At the r2SCAN+rVV10 level, butanal adsorbed on H-capped silicon (100)-(2×1) surface, one H on each atom of the dimers (slab cell with a surface area of 1.18 nm²) (remark: not checked against measurements) shows a molecular E$_{ads}$, negative for exothermic adsorption of -0.34 eV. At the PBE0-D3(BJ)//ωB97X-D3(BJ) level, the EI fragmentation pathway YF + e⁻ → Y⁺ + F + 2e⁻ (gas phase) (remark: not checked against measurements; a ground state's spin is unsure) shows a thermochemical onset at 0 K of 12.94 eV. At the r2SCAN+rVV10 level, a surface O atom (bonded to Si, and to Ti of the adsorbate; 0.1 Å below the adsorbate-free surface's top heavy atom) beside reacted Ti(NEtMe)4 (turned into C12H33N4Ti (with H from the slab, on O)) on α-cristobalite SiO$_{2}$(101) surface with 4.9 single silanol groups per nm² (adsorbed at an areal density of 0.61/nm²) (remark: other products may be lower) shows an O-Si bond distance of 1.59 Å and an oxygen–titanium bond distance to the adsorbate of 1.99 Å. According to r2SCAN+rVV10 on rescaled rev-vdW-DF2 geometries, a single titanium solute atom on a substitutional site 4.6 Å below the (10-10) surface of ruthenium (remark: the same calculation in rev-vdW-DF2 missed its lab check on pure metals) has a Ti-for-Ru substitution energy vs. solid titanium and ruthenium of -1.16 eV. According to DFT (r2SCAN), a Zn atom (bonded to 5 O; 3.39 Å from the defect) at an O vacancy (charge +2; the missing O was bonded to 2 Ga and 1 Zn; nearest metals Ga at 2.3 Å, Zn at 2.6 Å, Ga at 3.0 Å, Ga at 3.4 Å and Zn at 3.4 Å) in amorphous InGaZnO$_{4}$ (a-InGaZnO$_{4}$) (remark: not checked against measurements; a learned potential made the glass; without the cell's charged background, about 0.2 eV higher per unit of positive charge; with the core hole its sign may differ) has an initial-state Zn 1s binding energy relative to the average for zinc in the defect-free film of -0.20 eV and a defect-induced initial-state shift in the Zn 1s binding energy of the same atom of -0.21 eV. At the optB88-vdW//rev-vdW-DF2 level, the reaction Mo(N(CH3)2)2(NH2)* → Mo(N(CH3)2)(NH2)* + N(CH3)2* on Mo/N-terminated β-Mo2N(001) (remark: this method puts whole depositions too far uphill) shows a surface reaction energy ΔE, each adsorbate in its own cell of -0.10 eV. According to optB88-vdW//r2SCAN+rVV10, the reaction SiMe2(nBu)(NMe2) → C8H20NSi* + H* (by C-H scission, on the surface's metal atoms; SiMe2(nBu)(NMe2) = butyl(dimethylamino)dimethylsilane) on bare TiN(100) (1.16 nm² cell) (remark: not checked against measurements) has a reaction energy from the separated reactants to the adsorbed products of -1.20 eV. According to HSE06 on r2SCAN geometries, a Ga atom (bonded to 4 O; 3.11 Å from the defect) at an O vacancy holding one H (charge +1; as H on metal; the missing O was bonded to 3 Ga; nearest metals Ga at 1.9 Å, Ga at 2.1 Å, Ga at 2.3 Å, In at 3.0 Å and Ga at 3.4 Å) in non-crystalline In-Ga oxide of metal composition In:Ga = 1:5 (remark: such values missed their lab check; a learned potential made the glass) has a ⁷¹Ga quadrupolar coupling constant C_Q of 12.6 MHz. According to HSE06 (partly with r2SCAN force constants) + T-matrix and Boltzmann transport, Pb on Ga's site in wurtzite GaN in P63mc (charge +1, no free-carrier scattering, 1e20 defects/cm³, 300 K, relaxation-time approximation) (remark: the same calculation in r2SCAN missed its lab check on dopants that give free carriers; the defect's scattering is probably a little low; from a small supercell, whose images affect the defect strongly) has a frequency below which phonons contribute 50% of κ$_{L}$ of 2.3 THz and a phonon mean free path Λ corresponding to a normalized cumulative thermal conductivity of 50% of 160 nm. At the CCSD(T)//PBE0-D3(BJ) level, the gas-phase reaction RhI3 + NH3 → RhI2(NH2) + HI (remark: not checked against measurements; a ground state's spin is unsure) shows a ΔH$_{rxn}$ at 298 K of 81.6 kJ mol⁻¹. At the optB88-vdW//r2SCAN+rVV10 level, the reaction RuO4 → RuO4* (in which the surface's Si-N bond parts) at a full inhibitor layer of HCOOH (bound by HCOOH + NH2* → CHO2* + NH3; 4.3 per nm²), less one molecule per cell, on NH$_{2}$/NH-terminated amorphous Si$_{3}$N$_{4}$ (4.3 NH$_{2}$/nm², 4.3 NH/nm²) (slab cell with a surface area of 1.16 nm²) (remark: not checked against measurements; its edge-sharing tetrahedra may be unusually reactive; one patch of a glass that a learned potential made; other bonds change too; the slab has a lower form) shows a reaction energy from the separated reactants to the adsorbed products of 0.44 eV. According to DFT (PBEsol), wurtzite ZnO with Be on 8.33% of the cation sites ((0001) film at -2% biaxial strain, one quasi-random Zn44Be4O48 cell) (remark: not checked against measurements) has a v$_{L}$ along c at constant D of 6.91 km s⁻¹. At the DFT (r2SCAN) level, fluorine incorporated in place of oxygen in an amorphous oxide of In, Ga and Zn in the atomic ratio 1:3:6 (O site with initial bond lengths O–Ga 1.87 and 1.92 Å, O–Zn 2.02 Å, O–In 2.42 Å, Fermi level at the CBM, chemical potentials from ½F$_{2}$ and ½O$_{2}$) (remark: a learned potential made the glass; not checked against measurements; one site in one model; may include the glass's own relaxation) shows a formation energy in charge state +1 of -0.49 eV. At the ωB97M-V/SMD//B3LYP-D4 level, the NH$_{3}$-assisted Si-O hydrolysis step in aqueous etching of SiO$_{2}$ (modeled by the SiF$_{3}$-OSiH$_{3}$ cluster) (3 extra explicit H2O, [etchant] = 1 M, associative pathway) (remark: this method missed its lab check) shows an electronic energy of the fourth transition state relative to the separated reactants (3 H transfers) of -54.5 kJ/mol, an electronic energy of INT4 (adduct) relative to the separated reactants of -79.2 kJ mol⁻¹, a ΔE$_{elec}$ of TS5 (Si-O bond rupture) relative to infinitely separated reactants of -75.8 kJ mol⁻¹ and an electronic energy of the post-reactive complex measured from the reactants at infinite separation of -108.2 kJ mol⁻¹. At the rev-vdW-DF2//r2SCAN+rVV10 level, the reaction BuSH → SBu* + H* (by S-H scission; BuSH = butanethiol) on bare NiSi(010), in the setting Pnma, whose b is the shortest axis (1.13 nm² cell) (remark: not checked against measurements; the slab has a lower form) shows a reaction energy from the separated reactants to the adsorbed products of -2.16 eV. At the r2SCAN+rVV10 level, a free-standing (0001) film of 8 cation layers cut from α (corundum, R-3c) Al2O3 (indexed on a 4.8 × 4.8 × 13.0 Å cell, at -2% biaxial strain, bare) (remark: not checked against measurements) shows a cation interlayer distance d_1,2, counted from the surface and averaged over the two sides of the slab of 1.759 Å, a cation interlayer distance d_2,3, counted from the surface and averaged over the two sides of the slab of 2.247 Å, a cation interlayer distance d_3,4, counted from the surface and averaged over the two sides of the slab of 2.189 Å and a cation interlayer distance d_4,5, counted from the surface and averaged over the two sides of the slab of 2.175 Å.